{"compound": "P-3m1 PdTe2(0001) on Cmc21 Y3GaO6(110)", "method": "r²SCAN+rVV10", "shortest distance across the interface [Å]": 2.91, "interfacial dipole [eV]": 0.421}